Relaxed structures from a DFT study of these cases:
- an O vacancy with added 2 H near the interface of amorphous La2O3 on amorphous SiO2
- an O vacancy near the interface of amorphous La2O3 on amorphous SiO2

They can include metastable forms and reference structures, such as a clean host or a free molecule. Learned potentials proposed many of the starting structures, and made any amorphous part.

A periodic cell (H2La36O123Si35, charge +4), relaxed in r2SCAN:
196
Lattice="11 0 0 0 11 0 0 0 26.0342" pbc="T T T"
Si 1.374 3.884 0.019
La 4.91 10.405 0.083
O 5.648 8.061 0.228
O 0.927 8.216 0.294
La 1.316 0.811 0.453
O 7.38 10.796 0.63
O 0.109 3.151 0.719
O 9.969 0.313 0.843
La 8.725 2.969 0.785
O 2.708 3.344 0.843
La 10.317 6.474 0.886
O 3.011 10.386 1.114
La 2.79 7.085 1.38
O 6.115 3.276 1.602
O 8.836 4.95 2.197
La 7.274 8.994 2.526
O 5.389 10.563 2.494
O 0.911 6.135 2.581
O 9.558 8.348 2.644
O 1.286 0.86 2.937
O 8.627 2.001 2.871
La 6.54 5.318 2.857
O 4.175 5.769 2.908
La 10.082 0.015 3.311
La 2.8 3.883 3.312
O 2.719 8.306 3.441
La 6.378 1.536 3.47
La 3.164 10.607 3.46
O 6.482 7.462 4.073
O 4.024 2.183 4.168
La 9.689 3.907 4.231
La 0.241 7.568 4.243
O 7.947 10.274 4.424
O 6.996 3.96 4.59
O 1.054 3.716 4.835
La 4.099 7.171 4.957
O 10.195 1.668 5.063
O 0.362 9.827 5.099
O 3.65 4.97 5.627
La 1.358 1.554 5.705
O 10.039 5.804 5.662
O 6.279 1.296 5.872
La 7.564 8.47 6.111
O 3.059 10.714 6.127
La 5.358 3.496 6.226
O 1.87 7.399 6.162
La 8.544 0.975 6.464
La 1.472 5.135 6.768
O 5.433 8.134 6.848
La 1.419 9.441 7.087
La 5.089 10.761 7.439
O 8.78 3.048 7.627
O 1.615 2.781 7.675
O 7.462 10.305 7.702
La 8.861 5.593 7.833
O 10.713 0.21 7.867
O 8.975 7.919 7.925
O 6.215 4.93 8.08
O 5.053 2.008 8.317
O 10.958 5.175 8.622
O 3.454 9.183 8.798
O 2.933 5.397 8.886
La 4.803 6.776 8.915
La 10.67 2.647 9.129
La 7.073 2.951 9.305
La 9.372 9.843 9.261
La 3.22 2.961 9.387
O 4.679 9.377 9.614
O 8.923 1.344 10.12
O 8.515 4.607 10.149
La 1.169 6.001 10.476
O 1.175 3.661 10.726
O 0.266 8.85 10.661
O 2.485 1.156 10.811
La 2.567 9.807 11.047
O 6.08 6.741 11.074
O 3.113 7.327 11.23
O 8.428 9.787 11.514
O 6.521 2.41 11.604
O 4.137 3.787 11.568
La 6.311 8.87 11.782
La 8.037 5.392 12.142
La 8.519 1.17 12.302
Si 5.386 3.19 12.444
O 4.77 10.545 12.476
La 1.991 2.583 12.562
O 10.587 6.274 12.635
La 4.193 6.118 12.779
La 10.247 8.786 12.797
O 10.998 1.529 13.093
O 6 4.495 13.171
O 1.863 5.051 13.204
O 1.529 9.809 13.223
O 8.82 3.4 13.284
O 4.63 2.096 13.439
O 8.12 7.621 13.467
Si 4.771 0.491 13.767
Si 0.504 5.658 13.833
O 5.622 7.797 13.903
O 9.553 10.719 14.134
Si 10.62 0.86 14.529
O 3.417 0.221 14.628
O 6.206 0.332 14.592
Si 7.042 7.756 14.68
Si 2.073 10.3 14.652
Si 9.415 3.541 14.764
O 10.67 4.595 14.756
O 0.899 6.933 14.842
O 0.927 0.263 15.332
O 3.466 6.426 15.35
O 9.935 2.112 15.383
O 2.446 8.973 15.514
O 7.312 9.116 15.544
O 8.197 4.119 15.711
Si 2.158 7.412 15.736
O 7.199 6.558 15.785
Si 6.795 10.583 15.926
O 5.468 4.634 16.045
Si 7.034 5.056 16.321
Si 4.091 5.365 16.46
O 8.001 0.414 16.667
O 2.86 4.322 16.721
O 5.543 10.505 16.959
O 2.032 7.242 17.347
O 0.966 2.713 17.818
O 4.383 6.196 17.813
Si 8.704 1.019 17.977
Si 2.323 3.601 18.048
O 7.276 4.905 17.972
O 8.681 2.639 18.073
O 10.319 0.673 18.186
Si 3.33 7.327 18.335
O 4.029 8.757 18.273
O 3.467 2.496 18.407
Si 5.132 9.905 18.388
Si 8.497 4.116 18.644
H 9.748 4.866 18.675
Si 0.389 1.657 18.855
O 6.472 9.357 19.133
O 4.388 0.094 19.23
O 7.921 0.531 19.302
O 1.913 4.563 19.284
Si 3.521 1.373 19.545
O 1.819 0.957 19.746
O 2.893 6.937 19.816
Si 7.582 10.125 20.034
O 9 9.361 20.252
O 10.912 2.176 20.364
O 8.357 3.721 20.412
Si 2.452 5.54 20.483
H 9.179 3.184 20.551
O 4.013 2.057 20.897
O 3.724 4.749 21.073
O 0.235 8.2 21.181
Si 0.859 1.121 21.257
O 0.049 10.779 21.349
Si 10.179 9.396 21.381
O 6.848 10.439 21.427
O 5.966 3.654 21.628
Si 4.373 3.43 21.69
O 1.4 5.933 21.654
Si 7.52 3.65 21.96
Si 1.265 7.475 22.221
O 2.78 8.094 22.183
O 1.762 1.601 22.454
O 8.035 2.231 22.513
O 7.993 4.903 22.802
O 9.467 9.38 22.802
O 4.677 9.717 22.92
Si 6.223 10.165 22.869
O 3.806 3.19 23.184
Si 3.817 8.402 23.372
O 6.276 0.567 23.69
O 4.863 7.235 23.749
O 0.761 7.75 23.728
O 7.062 9.064 23.695
Si 2.608 2.193 23.778
O 8.794 7.081 23.924
Si 8.617 8.665 23.949
Si 7.521 1.6 23.953
Si 8.176 5.62 24.274
O 8.758 0.792 24.62
O 1.525 3.098 24.563
O 3 8.72 24.749
O 0.894 10.347 24.68
O 3.375 1.255 24.817
O 6.99 2.768 24.886
Si 1.295 8.835 24.895
O 6.708 5.844 24.964
Si 5.411 6.815 25.248
O 9.132 4.902 25.303
O 9.066 9.213 25.403
La 4.875 3.536 25.801
O 4.37 5.792 25.929
Si 8.81 10.757 25.925
O 1.306 5.465 25.955

A periodic cell (H2La36O123Si35, charge +4), relaxed in r2SCAN:
196
Lattice="11 0 0 0 11 0 0 0 26.0342" pbc="T T T"
Si 1.351 3.907 0.005
O 5.652 8.038 0.191
La 4.88 10.389 0.162
O 0.917 8.248 0.301
La 1.314 0.857 0.506
O 7.373 10.85 0.608
O 9.967 0.376 0.797
La 8.7 2.999 0.78
O 0.099 3.213 0.753
O 2.709 3.377 0.786
La 10.294 6.476 0.893
O 2.954 10.381 1.108
La 2.783 7.021 1.359
O 6.204 3.278 1.535
O 8.802 4.968 2.172
La 7.274 8.937 2.497
O 5.35 10.497 2.474
O 0.893 6.079 2.551
O 9.531 8.279 2.558
O 8.639 2.025 2.832
O 4.165 5.709 2.836
O 1.316 0.98 2.893
La 6.537 5.277 2.93
La 10.073 0.04 3.294
La 2.759 3.818 3.313
O 2.704 8.247 3.385
La 6.393 1.45 3.457
La 3.071 10.566 3.51
O 4.187 2.277 4.072
O 6.453 7.459 4.079
La 9.709 3.882 4.197
La 0.251 7.571 4.196
O 7.928 10.274 4.327
O 7.083 3.974 4.649
O 0.46 9.872 4.845
O 1.05 3.624 4.88
La 4.053 7.138 4.938
O 10.129 1.641 5.049
O 3.627 4.924 5.56
O 10.091 5.771 5.618
O 6.274 1.307 5.807
La 1.24 1.497 5.837
O 3.052 10.725 5.984
O 1.862 7.35 6.077
La 7.43 8.568 6.105
La 5.332 3.421 6.165
La 8.474 1.023 6.494
La 1.469 5.123 6.736
O 5.274 8.184 6.869
La 1.363 9.421 7.043
O 8.763 3.094 7.614
La 4.891 10.624 7.648
O 10.601 0.124 7.705
La 8.837 5.602 7.7
O 7.418 10.314 7.697
O 1.529 2.796 7.764
O 8.903 7.923 7.798
O 6.284 4.968 8.086
O 5.027 2.049 8.305
O 10.939 5.243 8.583
O 2.816 9.967 8.671
O 2.94 5.458 8.849
La 4.88 6.826 8.966
La 10.593 2.85 9.219
La 9.335 9.812 9.164
La 7.026 2.998 9.257
La 3.21 3.029 9.378
O 5.194 9.173 9.825
O 8.896 1.357 10.075
O 8.643 4.532 10.132
La 1.167 6.147 10.379
O 0.138 8.539 10.585
O 1.205 3.748 10.769
O 2.698 1.281 10.932
La 2.928 9.877 10.865
O 6.168 6.59 11.124
O 3.184 7.347 11.165
O 8.566 9.829 11.505
O 6.6 2.549 11.623
O 4.212 3.874 11.626
La 6.403 8.882 11.653
La 8.055 5.385 12.052
La 8.491 1.131 12.205
O 4.983 10.648 12.448
Si 5.457 3.273 12.5
La 2.084 2.646 12.556
O 10.657 6.229 12.642
La 4.258 6.167 12.727
La 10.338 8.737 12.678
O 0.005 1.578 13.054
O 1.586 9.875 13.148
O 8.871 3.345 13.318
O 6.073 4.539 13.296
O 1.941 5.036 13.377
O 4.726 2.159 13.492
O 8.221 7.582 13.485
Si 4.883 0.55 13.747
Si 0.56 5.682 13.86
O 5.664 7.812 13.9
O 9.561 10.756 14.193
Si 10.734 0.782 14.4
O 3.529 0.209 14.591
O 6.288 0.396 14.637
Si 7.094 7.762 14.624
Si 2.171 10.317 14.56
Si 9.421 3.655 14.743
O 10.665 4.672 14.848
O 0.903 6.984 14.859
O 1.036 0.325 15.276
O 3.477 6.459 15.372
O 10.135 2.196 15.463
O 2.482 9.011 15.488
O 7.348 9.1 15.554
O 8.182 4.057 15.739
Si 2.173 7.46 15.723
O 7.217 6.548 15.755
Si 6.832 10.563 15.911
H 10.822 2.436 16.109
O 5.437 4.613 16.069
Si 7.005 5.054 16.214
Si 4.069 5.386 16.456
O 8.049 0.387 16.7
O 2.832 4.337 16.76
O 5.582 10.522 16.965
O 2.03 7.289 17.342
O 4.365 6.187 17.832
O 0.94 2.721 17.899
O 7.241 4.938 17.92
Si 8.673 0.957 18.035
O 8.591 2.613 18.118
Si 2.337 3.627 18.097
O 10.309 0.714 18.27
Si 3.318 7.335 18.334
O 4.024 8.767 18.28
O 3.445 2.469 18.407
Si 5.148 9.89 18.366
Si 7.922 3.859 18.808
Si 0.444 1.608 18.917
O 6.487 9.313 19.087
O 4.413 0.091 19.236
O 7.929 0.485 19.37
O 1.921 4.528 19.363
Si 3.59 1.385 19.569
O 1.807 0.969 19.804
O 2.874 6.936 19.813
Si 7.574 10.031 20.044
O 9.004 9.276 20.21
O 8.073 3.924 20.355
O 10.951 2.107 20.526
Si 2.501 5.548 20.531
H 10.028 2.231 20.837
O 4.029 2.083 20.913
O 3.812 4.766 21.047
O 0.203 8.089 21.197
O 0.051 10.663 21.273
Si 0.98 0.902 21.382
Si 10.143 9.271 21.38
O 6.827 10.322 21.41
O 1.472 5.905 21.722
Si 4.375 3.449 21.762
O 5.959 3.591 21.811
Si 7.548 3.705 21.955
O 2.758 8.142 22.174
Si 1.275 7.454 22.271
O 8.171 2.28 22.417
O 1.859 1.444 22.524
O 8.046 4.963 22.761
O 9.409 9.382 22.772
O 4.644 9.779 22.907
Si 6.196 10.208 22.878
O 3.696 3.239 23.194
Si 3.809 8.445 23.369
O 6.291 0.68 23.53
O 4.878 7.286 23.688
O 0.749 7.77 23.746
O 7.031 9.155 23.76
Si 7.568 1.652 23.864
Si 2.623 2.174 23.868
O 8.739 7.13 23.919
Si 8.578 8.706 23.978
Si 8.166 5.644 24.261
O 8.748 0.791 24.552
O 1.449 3.009 24.572
O 0.92 10.379 24.628
O 2.998 8.725 24.746
O 7.034 2.847 24.75
O 3.463 1.285 24.871
O 6.676 5.828 24.899
Si 1.296 8.872 24.917
Si 5.393 6.818 25.195
O 9.135 4.938 25.276
O 9.081 9.26 25.398
La 4.921 3.561 25.823
O 4.321 5.797 25.814
O 1.29 5.477 25.86
Si 8.799 10.807 25.907

A periodic cell (H2La36O123Si35, charge +4), relaxed in r2SCAN:
196
Lattice="11 0 0 0 11 0 0 0 26.0342" pbc="T T T"
Si 1.216 3.871 0.075
La 4.831 10.353 0.137
O 0.851 8.205 0.249
O 5.562 8.025 0.272
La 1.216 0.772 0.433
O 7.318 10.683 0.707
La 8.62 2.964 0.842
O 10.985 3.12 0.807
O 2.577 3.307 0.835
O 9.918 0.217 0.872
La 10.186 6.518 0.942
O 2.897 10.343 1.063
La 2.675 7.049 1.381
O 5.868 3.267 1.71
O 8.686 4.964 2.197
O 5.258 10.526 2.489
O 0.737 6.118 2.619
La 7.167 8.965 2.575
O 9.465 8.354 2.67
O 1.162 0.858 2.858
O 8.476 1.974 2.877
La 6.408 5.316 2.923
O 4.066 5.82 2.887
La 9.973 0.019 3.311
La 2.756 3.883 3.302
O 2.517 8.271 3.399
La 6.218 1.51 3.504
La 3.007 10.571 3.457
O 6.352 7.468 4.139
O 3.829 2.139 4.229
La 9.67 3.936 4.171
La 0.181 7.607 4.271
O 7.826 10.277 4.434
O 6.901 3.946 4.616
O 1.014 3.685 4.795
O 10.108 1.723 5.019
La 3.964 7.292 4.983
O 0.362 9.955 5.043
La 1.25 1.54 5.643
O 3.617 5.028 5.562
O 10.022 5.791 5.593
O 6.126 1.331 5.855
O 3.218 10.268 5.887
La 7.41 8.512 6.136
La 5.266 3.527 6.244
O 1.79 7.424 6.217
La 8.377 1.056 6.39
La 1.493 5.106 6.732
O 5.275 8.131 6.94
La 1.397 9.553 7.053
La 4.926 10.669 7.541
O 1.509 2.762 7.574
O 8.671 3.11 7.567
La 8.853 5.628 7.694
O 7.401 10.329 7.657
O 10.53 0.416 7.758
O 8.932 7.952 7.826
O 6.296 5.039 8.001
O 5.076 2.108 8.329
O 10.954 5.111 8.547
O 2.72 10.969 8.613
O 2.938 5.322 8.801
La 4.811 6.716 8.902
La 10.532 2.673 9.005
La 9.361 9.914 9.082
La 3.031 2.369 9.301
La 6.981 3.096 9.268
O 4.87 9.234 9.737
O 8.614 4.721 10.019
O 8.73 1.456 10.06
La 1.258 5.782 10.346
O 0.299 8.967 10.398
O 1.26 3.452 10.67
La 2.626 9.847 10.651
O 3.043 7.321 11.009
O 6.061 6.601 11.109
O 2.913 1.132 11.296
O 8.571 9.874 11.336
La 6.373 8.992 11.404
O 6.629 2.933 11.668
O 4.199 4.084 11.913
La 8.113 5.506 11.92
La 8.345 1.15 12.175
O 5.934 0.104 12.46
La 10.334 8.814 12.516
La 2.116 2.679 12.647
Si 5.457 3.406 12.629
O 10.515 6.302 12.594
La 4.135 6.403 12.645
O 10.973 1.663 12.908
O 1.62 9.735 12.977
O 8.861 3.471 13.122
O 1.82 5.147 13.121
O 8.104 7.817 13.237
O 4.844 2.261 13.624
O 6.167 4.614 13.596
O 5.552 8.158 13.647
Si 5.165 0.651 13.742
Si 0.468 5.721 13.768
O 9.72 10.676 14.066
Si 10.803 0.81 14.225
O 3.738 10.99 14.16
Si 2.283 10.278 14.317
Si 6.975 7.938 14.383
Si 9.362 3.657 14.597
O 10.668 4.605 14.718
O 0.874 6.979 14.789
O 1.236 0.439 14.945
O 6.28 0.583 14.954
Si 6.694 4.939 15.129
O 9.87 2.085 15.238
O 6.978 6.514 15.229
O 3.445 6.445 15.3
O 2.497 9.02 15.339
O 8.052 4.101 15.506
O 7.276 9.132 15.492
Si 2.153 7.479 15.638
H 9.143 1.595 15.689
O 5.382 4.588 16.025
Si 6.869 10.578 16.053
Si 4.045 5.387 16.421
O 8.194 0.396 16.701
O 2.841 4.312 16.712
O 5.744 10.48 17.212
O 2.009 7.357 17.25
O 1.03 2.591 17.707
O 4.334 6.229 17.762
Si 2.355 3.535 18.017
Si 8.828 0.841 18.111
O 10.45 0.425 18.186
O 8.97 2.466 18.303
Si 3.275 7.356 18.275
O 3.987 8.784 18.29
O 3.478 2.403 18.386
Si 5.13 9.861 18.553
Si 0.477 1.52 18.726
O 10.115 4.666 19.087
O 7.968 0.324 19.343
O 1.955 4.432 19.294
O 4.352 0.062 19.366
O 6.369 9.228 19.39
Si 3.528 1.381 19.614
Si 9.392 3.347 19.592
H 10.2 5.437 19.654
O 2.772 6.907 19.716
O 1.74 0.987 19.794
O 10.769 2.233 20.151
Si 7.549 9.997 20.187
Si 2.439 5.511 20.439
O 8.938 9.188 20.38
O 8.276 3.543 20.667
O 3.905 2.121 20.954
O 3.756 4.823 21.058
Si 0.704 1.171 21.247
O 0.302 8.285 21.188
O 10.824 10.878 21.288
O 1.31 5.894 21.549
Si 10.15 9.371 21.459
O 6.886 10.498 21.552
Si 4.304 3.49 21.768
O 5.891 3.569 21.838
Si 7.481 3.517 22.094
Si 1.266 7.422 22.199
O 2.814 7.927 22.159
O 1.542 1.746 22.421
O 7.906 2.089 22.695
O 4.66 9.602 22.845
O 7.925 4.785 22.936
O 9.505 9.33 22.902
Si 6.185 10.093 22.939
O 3.567 3.323 23.191
Si 3.813 8.304 23.367
O 0.755 7.67 23.696
O 7.052 8.971 23.693
Si 2.418 2.286 23.79
O 4.87 7.167 23.78
O 6.146 0.434 23.852
O 8.777 7.004 23.918
Si 8.599 8.583 23.997
Si 7.395 1.473 24.11
Si 8.139 5.566 24.348
O 1.301 3.118 24.591
O 0.851 10.297 24.581
O 8.661 0.655 24.692
O 3.214 1.303 24.748
O 2.963 8.668 24.708
Si 1.256 8.797 24.854
O 6.864 2.62 25.066
O 6.699 5.834 25.081
Si 5.366 6.768 25.304
O 9.108 4.864 25.371
O 8.999 9.096 25.474
La 4.74 3.49 25.855
O 4.291 5.75 25.93
O 1.179 5.451 26.02
Si 8.74 10.644 26.001

A periodic cell (H2La36O123Si35, charge +3, net moment 1 μB), relaxed in r2SCAN:
196
Lattice="11 0 0 0 11 0 0 0 26.0342" pbc="T T T"
Si 1.301 3.789 0.015
La 4.861 10.363 0.134
O 5.592 8.013 0.245
O 0.845 8.143 0.242
La 1.266 0.73 0.495
O 0.038 3.085 0.747
O 7.343 10.739 0.678
La 8.665 2.916 0.83
O 9.92 0.286 0.859
O 2.641 3.322 0.863
La 10.278 6.39 0.859
O 2.919 10.197 1.109
La 2.74 7.111 1.361
O 5.96 3.286 1.721
O 8.771 4.93 2.208
O 5.305 10.549 2.502
O 0.852 6.094 2.55
La 7.225 8.985 2.552
O 9.507 8.397 2.711
O 1.207 0.822 2.884
O 8.511 1.968 2.911
La 6.479 5.336 2.915
O 4.141 5.844 2.885
La 2.791 3.945 3.286
La 10.002 10.995 3.318
O 2.561 8.253 3.423
La 6.252 1.528 3.505
La 3.072 10.538 3.468
O 6.408 7.493 4.123
La 9.671 3.907 4.205
La 0.225 7.575 4.23
O 3.819 2.162 4.259
O 7.861 10.281 4.443
O 6.933 3.975 4.627
O 1.04 3.708 4.779
O 10.171 1.697 5.035
La 4.014 7.286 4.996
O 0.382 9.911 5.037
La 1.343 1.562 5.584
O 3.648 5.037 5.571
O 10.033 5.797 5.597
O 6.176 1.349 5.851
O 3.262 10.244 5.896
La 7.47 8.496 6.125
O 1.814 7.414 6.214
La 5.292 3.52 6.252
La 8.42 1.029 6.394
La 1.521 5.105 6.741
O 5.336 8.11 6.942
La 1.408 9.547 7.043
O 1.553 2.74 7.554
O 8.712 3.089 7.576
La 4.959 10.627 7.564
La 8.88 5.613 7.716
O 7.432 10.313 7.655
O 10.547 0.376 7.795
O 8.957 7.932 7.856
O 6.328 5.01 8.016
O 5.112 2.081 8.343
O 10.981 5.085 8.554
O 2.751 10.934 8.625
O 2.96 5.327 8.8
La 4.846 6.695 8.92
La 10.568 2.631 9.002
La 9.378 9.893 9.12
La 3.058 2.328 9.297
La 7.02 3.067 9.287
O 4.898 9.195 9.737
O 8.763 1.444 10.085
O 8.638 4.71 10.051
La 1.276 5.757 10.359
O 0.312 8.973 10.44
O 1.295 3.429 10.665
La 2.634 9.815 10.674
O 3.061 7.296 11.025
O 6.095 6.568 11.124
O 2.925 1.104 11.29
La 6.395 8.964 11.426
O 8.589 9.859 11.376
O 6.675 2.943 11.689
O 4.223 4.064 11.913
La 8.138 5.468 11.963
La 8.37 1.132 12.223
O 5.95 0.093 12.438
La 2.136 2.647 12.648
Si 5.481 3.392 12.639
O 10.549 6.331 12.573
La 10.342 8.832 12.575
La 4.145 6.374 12.667
O 0.001 1.614 12.886
O 1.64 9.704 13.009
O 1.813 5.12 13.143
O 8.927 3.398 13.211
O 8.102 7.795 13.275
O 4.861 2.239 13.612
O 6.181 4.589 13.617
O 5.543 8.13 13.622
Si 5.192 0.629 13.736
Si 0.485 5.768 13.774
O 9.719 10.739 14.119
O 3.759 10.973 14.127
Si 10.835 0.843 14.261
Si 2.31 10.272 14.336
Si 6.948 7.914 14.404
Si 9.406 3.697 14.675
O 10.621 4.762 14.769
O 0.928 7.044 14.75
O 1.28 0.453 14.945
O 6.296 0.549 14.937
Si 6.687 4.914 15.163
O 6.933 6.494 15.246
O 10.194 2.238 15.326
O 3.472 6.458 15.311
O 2.537 9.043 15.387
O 8.064 4.116 15.534
O 7.188 9.089 15.518
Si 2.187 7.497 15.659
O 5.361 4.557 16.034
H 10.743 2.402 16.124
Si 6.799 10.543 16.091
Si 4.029 5.368 16.434
O 2.79 4.326 16.671
O 8.1 0.224 16.804
O 5.559 10.478 17.141
O 2.009 7.33 17.261
O 0.967 2.606 17.64
O 4.311 6.182 17.791
Si 2.271 3.56 17.981
Si 8.682 0.959 18.099
O 8.561 2.583 18.08
O 10.316 0.653 18.261
Si 3.258 7.313 18.317
O 3.968 8.732 18.344
O 3.406 2.476 18.402
O 9.497 4.945 18.549
Si 5.014 9.918 18.54
Si 0.301 1.774 18.875
H 9.558 5.76 19.05
O 1.836 4.483 19.237
O 4.125 0.073 19.299
Si 9.101 3.566 19.273
O 7.88 0.497 19.414
O 6.312 9.378 19.358
Si 3.367 1.431 19.621
O 10.45 2.76 19.825
O 2.759 6.861 19.756
O 1.604 1.254 19.904
Si 7.512 10.116 20.162
O 8.913 9.301 20.311
O 8.093 3.753 20.492
Si 2.334 5.471 20.453
O 3.97 2.096 20.927
O 3.577 4.718 21.139
O 0.224 8.241 21.151
O 10.932 10.817 21.323
Si 10.123 9.387 21.407
O 1.251 5.903 21.582
O 6.868 10.485 21.576
Si 0.791 1.11 21.693
Si 4.298 3.44 21.784
O 5.86 3.703 21.84
Si 7.467 3.615 21.971
Si 1.214 7.44 22.179
O 2.762 7.977 22.158
O 7.873 2.175 22.594
O 2.062 1.116 22.666
O 9.444 9.3 22.842
O 7.964 4.833 22.881
O 4.639 9.641 22.91
Si 6.175 10.119 22.962
O 3.719 3.137 23.267
Si 3.781 8.321 23.359
O 0.706 7.714 23.679
O 7.026 8.995 23.744
O 6.179 0.486 23.836
O 4.845 7.178 23.751
Si 2.678 2.028 23.912
Si 7.423 1.55 24.027
O 8.754 7.02 24.02
Si 8.582 8.603 23.998
Si 8.12 5.547 24.326
O 8.687 0.732 24.643
O 1.471 2.852 24.62
O 2.938 8.645 24.715
O 0.853 10.3 24.663
Si 1.24 8.781 24.861
O 3.505 1.239 25.027
O 6.923 2.677 25.03
O 6.652 5.78 25.03
Si 5.358 6.768 25.266
O 9.071 4.828 25.361
O 9.035 9.172 25.44
La 4.828 3.525 25.857
O 1.209 5.359 25.866
O 4.274 5.774 25.917
Si 8.76 10.713 25.952

A periodic cell (H2La36O123Si35, charge +2), relaxed in r2SCAN:
196
Lattice="11 0 0 0 11 0 0 0 26.0342" pbc="T T T"
Si 1.349 3.93 0.019
La 4.865 10.424 0.109
O 5.651 8.081 0.293
O 0.925 8.232 0.388
La 1.316 0.909 0.467
O 7.37 10.877 0.587
O 9.954 0.444 0.81
La 8.694 3.005 0.758
O 0.091 3.296 0.818
O 2.697 3.355 0.801
La 10.319 6.463 0.941
O 2.98 10.482 1.104
La 2.806 7.014 1.384
O 6.132 3.234 1.482
O 8.764 4.971 2.172
La 7.249 8.952 2.466
O 5.358 10.514 2.452
O 0.897 6.069 2.608
O 9.524 8.282 2.58
O 8.609 2.044 2.821
La 6.46 5.275 2.819
O 1.298 0.988 2.927
O 4.106 5.7 2.899
La 10.061 0.042 3.277
La 2.701 3.799 3.311
La 6.366 1.481 3.416
O 2.713 8.273 3.389
La 3.094 10.603 3.495
O 6.416 7.454 4.022
O 4.116 2.23 4.067
La 9.645 3.895 4.199
La 0.227 7.577 4.221
O 7.917 10.268 4.331
O 6.992 3.993 4.569
O 0.998 3.628 4.881
La 4.03 7.126 4.948
O 0.404 9.872 4.878
O 10.094 1.64 5.03
O 3.59 4.902 5.586
O 10.035 5.776 5.627
O 6.275 1.338 5.771
La 1.214 1.479 5.797
O 3.036 10.7 5.985
O 1.835 7.341 6.089
La 7.432 8.521 6.057
La 5.316 3.425 6.156
La 8.449 0.997 6.464
La 1.453 5.1 6.744
O 5.283 8.156 6.844
La 1.347 9.416 7.058
O 8.749 3.081 7.589
O 7.404 10.277 7.646
La 4.891 10.568 7.642
O 10.605 0.152 7.713
O 1.525 2.761 7.734
La 8.834 5.591 7.743
O 8.907 7.91 7.767
O 6.289 4.946 8.071
O 5.035 2.008 8.296
O 10.936 5.2 8.598
O 2.841 9.909 8.657
O 2.935 5.396 8.846
La 4.876 6.779 9
La 9.318 9.79 9.135
La 10.589 2.784 9.183
La 7.023 2.972 9.252
La 3.196 2.951 9.369
O 5.224 9.094 9.803
O 8.883 1.327 10.049
O 8.619 4.505 10.152
La 1.2 6.066 10.408
O 0.151 8.492 10.503
O 1.185 3.661 10.747
O 2.681 1.21 10.921
La 2.917 9.796 10.861
O 6.182 6.532 11.131
O 3.225 7.274 11.155
O 8.543 9.79 11.428
O 6.587 2.468 11.598
O 4.209 3.816 11.561
La 6.408 8.816 11.671
La 8.052 5.322 12.105
La 8.498 1.089 12.197
O 4.895 10.541 12.391
Si 5.431 3.197 12.453
La 2.072 2.577 12.561
La 10.337 8.682 12.612
O 10.706 6.193 12.663
La 4.283 6.102 12.786
O 0.015 1.494 13.044
O 1.572 9.721 13.076
O 8.854 3.298 13.328
O 6.033 4.449 13.276
O 2.005 4.999 13.273
O 4.676 2.075 13.408
O 8.249 7.583 13.39
Si 4.795 0.464 13.68
Si 0.629 5.598 13.849
O 5.74 7.694 13.935
O 9.543 10.643 14.062
Si 10.703 0.668 14.373
O 3.405 0.187 14.476
Si 2.133 10.176 14.5
O 6.164 0.27 14.578
Si 7.196 7.721 14.616
Si 9.487 3.529 14.747
O 10.782 4.492 14.747
O 1.013 6.821 14.909
O 0.955 0.087 15.232
O 10.066 2.004 15.366
O 2.596 8.875 15.357
O 3.614 6.357 15.465
O 7.408 9.097 15.49
O 7.525 6.519 15.697
Si 2.29 7.347 15.743
O 8.348 3.978 15.828
Si 6.682 10.468 15.89
H 10.023 1.816 16.349
O 5.729 4.761 16.388
Si 7.333 5.119 16.429
O 7.697 0.449 16.734
Si 4.284 5.445 16.681
O 5.398 10.199 16.839
O 3.101 4.381 17.023
O 2.091 7.322 17.353
O 0.745 3.188 17.722
O 9.818 1.474 17.902
O 4.49 6.447 17.94
O 7.883 5.157 18.005
Si 8.201 1.141 18.081
Si 2.263 3.618 18.173
O 7.531 2.6 18.416
Si 3.3 7.451 18.437
Si 5.129 9.908 18.399
O 3.131 2.296 18.47
O 3.867 8.938 18.559
Si 10.584 2.695 18.751
Si 8.456 3.872 18.807
O 6.498 9.239 19.01
O 4.749 0.291 19.157
O 7.994 0.322 19.424
O 1.936 4.525 19.481
Si 3.612 1.315 19.66
O 2.769 6.975 19.857
Si 7.571 9.893 20.037
O 2.299 0.546 20.207
O 0.206 2.209 20.163
O 8.976 9.124 20.301
O 8.045 4.318 20.471
H 8.182 5.276 20.588
Si 2.465 5.581 20.593
O 4.257 2.259 20.803
Si 1.001 1.047 21.053
O 3.834 4.927 21.137
O 10.93 10.853 21.135
O 0.286 8.245 21.265
Si 10.2 9.432 21.364
O 6.741 10.13 21.387
Si 4.369 3.546 21.756
O 1.421 5.959 21.779
O 5.933 3.806 22.037
Si 7.512 3.781 22.093
Si 1.29 7.513 22.317
O 2.818 8.105 22.278
O 1.582 1.626 22.448
O 8.102 2.326 22.406
O 8.111 5.038 22.843
O 9.498 9.497 22.803
Si 6.242 10.121 22.898
O 3.593 3.27 23.139
O 4.693 9.73 23.11
O 6.357 0.611 23.517
Si 3.832 8.395 23.486
Si 2.448 2.206 23.722
Si 7.57 1.652 23.841
O 4.892 7.228 23.82
O 0.775 7.787 23.814
O 7.118 9.086 23.769
O 8.938 7.175 23.95
Si 8.7 8.753 23.97
Si 8.295 5.732 24.319
O 8.774 0.854 24.567
O 1.388 3.076 24.6
O 3.311 1.313 24.749
O 7.008 2.835 24.739
O 0.925 10.362 24.75
O 3.011 8.682 24.864
O 6.851 5.987 25.017
Si 1.303 8.854 24.998
O 9.23 4.946 25.305
Si 5.483 6.83 25.309
O 9.125 9.312 25.42
La 4.841 3.467 25.726
O 1.363 5.51 25.919
Si 8.808 10.852 25.903
O 4.502 5.744 25.976
